Calculated properties

formula, case, method, quadrupolar coupling constant CQ for nitrogen-14 [MHz], atomic spin population (Voronoi partitioning) [electrons]
wurtzite AlN, "Pt substituting for Al (Pt(Al)), charge +2, spin 1/2, about Cs symmetry, nucleus: N with 3 Al at 1.90 to 1.95 Å and 1 Pt at 1.97 Å, 1.97 Å from the atom with the most spin, mean of 2 alike", r²SCAN on HSE06 geometries, 3.34, 0.186